## Mg2ZnO3 in I4/mmm, tetragonal, (001) surface plane, 12.7 Å thick film
DFT (LDA) results
theoretical smallest valence-to-conduction band gap at the same k-point: 3.141 eV